{"compound": "TlNi3S3", "space_group": "R-3", "method": "r2SCAN meta-GGA", "E_form [eV/atom]": -0.41}
{"compound": "NaBa7(O2)8", "space_group": "I4mm, no. 107", "method": "DFT (PBEsol)", "E_form [eV/atom]": -1.82}
{"compound": "CdI2-type titanium ditelluride", "method": "optB86b-vdW", "E_form [eV/atom]": -0.71, "lab value": "formation enthalpy -50.9 kcal/mol"}
{"compound": "KSi2N3", "space_group": "Cmc21, no. 36", "method": "r2SCAN meta-GGA", "E_form [eV/atom]": -1.11}
{"compound": "Sr2Ga7Ge", "space_group": "P-4m2", "method": "r2SCAN+rVV10", "E_form [eV/atom]": -0.46}
{"compound": "ZnBeSi2N4", "space_group": "I-4, no. 82", "method": "r2SCAN meta-GGA", "E_form [eV/atom]": -1.13}
{"compound": "HfZr5N3", "space_group": "Cmmm, no. 65", "method": "r2SCAN meta-GGA", "E_form [eV/atom]": -1.38}
{"compound": "Zr4AuIn3", "space_group": "P4/mmm", "method": "r2SCAN meta-GGA", "E_form [eV/atom]": -0.47}
{"compound": "CaBi7Zr6O23(OH)", "space_group": "P1", "system": "no spin", "method": "r2SCAN meta-GGA", "E_form [eV/atom]": -2.48}
{"compound": "tungsten tetraboride (WB4)", "space_group": "P63/mmc, no. 194", "method": "r2SCAN+rVV10", "E_form [eV/atom]": -0.25}
{"compound": "ThHfZr2N4", "space_group": "R3m, no. 160", "method": "r2SCAN meta-GGA", "E_form [eV/atom]": -1.87}
{"compound": "NaSn2P2", "space_group": "R-3m, no. 166", "method": "vdW-DF3-opt2", "E_form [eV/atom]": -0.25}